{"formula": "AuInAg2", "sg": "P4mm", "xc": "PBEsol", "lowest optical phonon frequency at Γ (imaginary shown as negative) [cm^-1]": 71.99}